Calculated properties

the gas-phase reaction Rh(allyl)(cod) → Rh(cod) + allyl (cod: 1,5-cyclooctadiene) was studied in r²SCAN-D4//PBE0-D3(BJ) (remark: not checked against measurements), where its DH_298 (bond dissociation enthalpy) equals 304.8 kJ/mol.
Within r²SCAN, an O atom (bonded to 2 In, 1 Ga and 1 Zn; 3.65 Å from the defect) at an O vacancy (charge +2; the missing O was bonded to 3 In and 1 Ga; nearest metals Ga at 2.1 Å, In at 2.3 Å, In at 2.4 Å, In at 2.5 Å and Zn at 3.1 Å) in amorphous InGaZnO4 (remark: not checked against measurements; a learned potential made the glass; includes a lasting rearrangement of the glass; without the cell's charged background, about 0.2 eV higher per unit of positive charge; with the core hole its sign may differ) is found to have an initial-state chemical shift of the O 1s binding energy from its mean in the defect-free film of -0.12 eV and an initial-state O 1s core-level binding energy shift relative to the same atom in the defect-free structure of -0.19 eV.
A Ga atom (bonded to 5 O at 1.84 to 2.05 Å) in a-InGaO (In:Ga = 1:5) (pristine structure from quench run 2) was studied in r²SCAN with semicore states (remark: such values missed their lab check; a learned potential made the glass), where its ⁷¹Ga quadrupole coupling C_Q (eQV_zz/h) equals 19.9 MHz.
Within LDA on r²SCAN+rVV10 geometries, a free-standing (011) slab of polar orthorhombic (Pca21) Hf0.5Zr0.5O2 with 8 cation layers (polarization along the c axis, alternating Hf/Zr layers, per 37 Å² surface cell: 4 adsorbed H2O per side, 1 H⁺ moved from the positive to the negative side) (remark: not checked against measurements; some molecules are loosely bound and turn easily; sensitive to the arrangement of H) is found to have a vacuum level (VL) offset of the +P face with respect to the −P face of 1.18 eV.
Within HSE06 + Boltzmann transport with a constant relaxation time, Y2Mo3Si4 (P21/c) (crystal structure from r2SCAN, cell edges c, a, b in order of increasing length) (remark: the same calculation in r2SCAN missed its lab check on Hall coefficients for a constant mean free path) is found to have an ordinary R_H at 295 K (low-field limit, directional average, negative if electron-like) of -26.3 ×10⁻¹⁰ m³/C.
Within binary-encounter-Bethe (BEB) theory on Hartree-Fock orbitals with an ωB97M-V threshold, gaseous CHF2CH2 (name: 2,2-difluoroethyl radical) is found to have a peak electron-impact total ionization cross section (TICS) of 6.10 Å².
Within LDA, a rutile cell of 8 TiO2 formula units with substitution of 1 Al for Ti and 1 F for O (lowest-energy configuration found, (101) film coherently strained to IrO2, space group P1, ideal rutile axes) (remark: the same calculation in r2SCAN+rVV10 missed its lab check; for one orientation of the dopants; r2SCAN+rVV10 missed a lab check of how strain shifts anatase's soft mode; undoped rutile TiO2 comes out much too soft) is found to have a soft phonon frequency for polarization along a of 65 1/cm, a soft-mode frequency along the b axis of 65 1/cm, a soft-mode frequency ω_s in the c direction of 124 1/cm, a relative contribution of the soft mode to the lattice dielectric constant along a of 0.22, a fraction of the b-axis ionic permittivity due to the soft mode of 0.19 and a Δε_soft/ε_ion along c of 0.58.
Within B2GP-PLYP-D3(BJ)//ωB97X-D3(BJ), gaseous SiMe3(Me-amd) (name: (N,N'-dimethylacetamidinato)trimethylsilane) (remark: not checked against measurements) is found to have a vertical ionization energy of 7.87 eV and an adiabatic ionization energy of 7.50 eV.
Within harmonic transition-state theory on r²SCAN+rVV10//rev-vdW-DF2, the surface reaction Mo(OH)Cl3_ads → MoOCl3_ads + H_ads on single-crystal Mo(110) (remark: the same calculation in rev-vdW-DF2 missed its lab check on barriers) is found to have a log10 k_fwd (s⁻¹) at 200 °C of 5.0, a log10 k_fwd (s⁻¹) at 300 °C of 6.4, a log10 k_fwd (s⁻¹) at 400 °C of 7.4 and a 300 °C reverse rate constant per site at unit coverages, log10(k/s⁻¹) of -2.6.
the reaction Ti(N(CH3)2)2Cl* → Ti(N(CH3)2)Cl* + N(CH3)2* on Si-terminated C54-TiSi2(111) was studied in rev-vdW-DF2 (remark: this method puts whole depositions too far uphill), where its reaction energy for separately adsorbed reactants and products equals -0.23 eV.
Hf(OtBu)4 adsorbed on β-Si3N4(0001) with 6.0 F and 6.0 NH per nm² (associative (non-dissociative) adsorption at 0.67 nm⁻²) was studied in RPBE-D3//r²SCAN+rVV10 (remark: not checked against measurements), where its adsorption energy, defined as E(adsorbate/surface) − E(surface) − E(free adsorbate) equals -0.83 eV.
A Zn atom (bonded to 4 O at 1.89 to 2.10 Å) in amorphous InGaZnO_x (In/Ga/Zn molar ratio 4/2/3) (pristine structure from quench run 3) was studied in r²SCAN with semicore states (remark: such values missed their lab check; a learned potential made the glass), where its ⁶⁷Zn C_Q equals -26.6 MHz.
Within ωB97M-V//ωB97X-D3(BJ), gaseous Ni(dmap)2 (name: bis(1-dimethylamino-2-propoxo)nickel) (remark: not checked against measurements) is found to have a vertical ionization energy of 6.66 eV, an adiabatic ionization energy of 6.40 eV, an electron affinity (adiabatic) of 0.16 eV and a vertical detachment energy of the anion of 0.58 eV.
Within PBE0-D3(BJ)//ωB97X-D3(BJ), H⁺ fragment ion production via e⁻ + WHF → WF + H⁺ + 2e⁻ in the gas phase (remark: not checked against measurements) is found to have a reaction threshold energy from thermochemistry at 0 K of 16.63 eV.
Within optB88-vdW//r²SCAN+rVV10, the reaction Mo(CO)6 → Mo(CO)5* + CO at a full inhibitor layer of trichloro(propyl)silane (bound by Si(nPr)Cl3 + H* → SiC3H7Cl2* + HCl; 2.7 per nm²), less one molecule per cell, on amorphous Al2O3 with 7.2 OH/nm² (1.11 nm² periodic slab model) (remark: not checked against measurements; an unconfirmed saddle; one patch of a glass that a learned potential made; the slab has a lower form) is found to have an apparent activation energy relative to the separated reactants of 0.50 eV and an activation barrier relative to the adsorbed state of 1.54 eV.
Within PBE0-D3(BJ)//ωB97X-D3(BJ), gaseous TaClBr3⁻ (triplet, anion of: tribromochlorotantalum) (remark: the singlet is spin-contaminated, so the true gap is probably about twice this) is found to have an E(singlet) − E(triplet) of 0.28 eV.
In:HfO2 in the non-polar Pbcn phase, with In on 18.8% of cation sites and compensating V_O on 4.69% of O sites (0 GPa, Hf26In6O61 quasirandom supercell, single configuration) was studied in r²SCAN+rVV10 (remark: not checked against measurements), where its energy referenced to the polar Pca21 structure equals 106.5 meV per formula unit.
Within LDA on r²SCAN+rVV10 geometries, a parallel-plate capacitor of wurtzite-type Al0.67Sc0.33N(0001) with both Pt(111) plates grounded (8 cation planes thick, ordered alloy with zigzag chains of the rarer cation, fcc Pt strained to fit the film, abrupt single-domain model, with 1/3 N removed and 1/3 O added for each outermost cation at its top interface, at the top electrode) (remark: the same calculation in r2SCAN+rVV10 missed its lab check; includes any change in the interface's bonding) is found to have a switching-induced shift of the electron injection barrier (P away from minus toward the electrode) of 0.53 eV.
the gas-phase reaction TaCl4(SMe) → TaCl4 + SMe was studied in a collision-limit estimate on PBE0-D3(BJ) (remark: not checked against measurements), where its log10 of an upper bound on the high-pressure rate constant in s⁻¹ at 200 °C equals -10.1, its log10 of an upper bound on the high-pressure rate constant in s⁻¹ at 300 °C equals -5.1 and its log10 of an upper bound on the high-pressure rate constant in s⁻¹ at 400 °C equals -1.6.
Adsorbed F* on the (0001) facet of Ru (elemental ruthenium) (P63/mmc) (one F atom for each 8.1 Å of step, attached to 2 Ru on the edge of the square-microfaceted close-packed A step, on a non-reconstructed (01-19) vicinal face whose terraces average 10.5 Å across and are bounded alternately by A and B steps) was studied in r²SCAN+rVV10 on rescaled PBEsol geometries (remark: not checked against measurements), where its relative energy ΔE with respect to the most favorable terrace site equals -0.53 eV.
Ta_5/TiN(100) (clean surface) (most stable of the structures adsorbed flat) was studied in r²SCAN+rVV10 (remark: the program warned about an electronic state), where its minimum Ta-Ta interatomic distance in the cluster equals 2.55 Å, its min. distance to a surface nitrogen atom equals 1.97 Å, its overall charge state of the cluster from Bader charge analysis equals 0.89 e, its μ_spin(cluster), Hirshfeld equals 2.3 μ_B and its adhesion energy relative to the free cluster frozen in its supported geometry (positive = bound) equals 16.37 eV.
Within GGA-PBEsol, wurtzite ZnO:Y with 8.33% cation-site substitution and 4.17% of cation sites vacant for charge compensation (0 GPa, Zn42Y4O48 quasirandom supercell, single configuration) (remark: not checked against measurements) is found to have a piezoelectrically stiffened longitudinal sound velocity along the c axis of 5.84 km/s.
One triplet O2 molecule in hydrogenated amorphous silicon carbonitride (SiCN:H) with 21% H (modelled as Si46N32C26H28) (at one cell's lowest site, centred 2.15 Å from the nearest atom of the undisturbed glass, closest contact O to H 2.10 Å) was studied in rev-vdW-DF2 on r²SCAN+rVV10 geometries (remark: not checked against measurements; the glass is a bond-switching model; the search can miss sites where the gas takes an electron or reacts; for the intact gas, which may also react with the glass), where its binding energy of the dissolved species in the host (free gas as zero, negative if bound) equals -0.04 eV.
Substitutional Sc on the W site at a stacking fault on the (110) plane in WSi2 (tungsten silicide) (I4/mmm) (R = 1/4[1-11]) was studied in PBEsol on r²SCAN geometries (remark: not checked against measurements), where its segregation energy at the site closest to the fault plane (negative = bound) equals -0.447 eV.